Computed values

Rb2Te2Zn [P4_2/mcm]; r²SCAN+rVV10; shear modulus μ: 8 GPa; Young's modulus: 21 GPa